DFT results

CoNi4(110) (space group #87), film 7.8 angstroms in thickness by HSE06 => density of states within about 0.2 eV of the Fermi level 0.296 states/eV per atom, spin polarisation near the Fermi level -14.45 %, largest spin moment on one atom 2.159 μB
Mg2Cd3STe4 (space group #160) by PBEsol => calculated smallest direct gap 0.891 eV
Co2Pd6Ni (space group #69) by PBEsol => volume 13 Å³/atom
Ti2Zr2Se7Te (space group #6) by r2SCAN+rVV10 => volume 25 Å³/atom
Hf3Ru4Ge (space group #47), As substitutional on Ge, site fraction 1/4 by PBEsol => substitution energy 0.7 eV
BaSrGa4O8 (space group #162), neutral interstitial Li, supercell size: 42 atoms, reference: pure elements by MACE-MPA-0 (machine-learned potential) => formation energy -0.8 eV
Mg2HfZrN4 (space group #10) by optB88-vdW => calculated widest gap near the Fermi level 1.328 eV, calculated gap between filled and empty levels 1.328 eV
La2IrPd (space group #225), Ni substitutional on Ir, site fraction 1/8 by r2SCAN => density of states within about 0.4 eV of the Fermi level 0.584 states/eV per atom